Calculated properties

orthorhombic Y₅AsS₄ in Immm, orthorhombic; r2SCAN meta-GGA; bulk modulus 95 GPa
triclinic CaCrP₂O₇ in P1̄, triclinic; r²SCAN+U (remark: without scattering by spins); lattice thermal conductivity along a at 300 K by the Boltzmann equation in r2SCAN+U 2.33 W/(m K); lattice thermal conductivity along b at 300 K by the Boltzmann equation in r2SCAN+U 3.16 W/(m K); lattice thermal conductivity along c at 300 K by the Boltzmann equation in r2SCAN+U 1.72 W/(m K); lattice thermal conductivity in its best direction at 300 K by the Boltzmann equation in r2SCAN+U 3.22 W/(m K); mean lattice thermal conductivity with one isotope of each element at 300 K by the Boltzmann equation in r2SCAN+U 2.40 W/(m K)
tetragonal Ga₂SiTe(101) slab in P4̄m2, tetragonal; r2SCAN meta-GGA (remark: may be polar); surface energy 0.8 J/m2
cubic CaGdPt₄(211) slab in F4̄3m, cubic; r2SCAN meta-GGA; surface energy 1.5 J/m2
Cu7Ge3 in C2/m; r2SCAN meta-GGA; coherence length without defects in r2SCAN 4233 nm; London penetration depth without defects in r2SCAN 33 nm; product of λ and the phonons' mean square energy in r2SCAN 95 meV²; logarithmic mean energy of the phonons that couple in r2SCAN 13.1 meV
orthorhombic W₂OsB₂(031) slab in Pnnm, orthorhombic; r2SCAN meta-GGA; work function 4.9 eV
hexagonal AuInO₂ in P6₃/mmc, hexagonal; r2SCAN meta-GGA (remark: with spin-orbit coupling); energy above competing phases 41 meV/atom
monoclinic MgIrBr₆(101) slab in C2, monoclinic; r2SCAN meta-GGA; surface energy 0.1 J/m2